Computed values

Q: What does r²SCAN+rVV10 give for YBi3Te6 (P21/m)?
A: The nearest neighbours (Bi–Te) is 2.97 Å and the nearest neighbours (Y–Te) is 3.15 Å.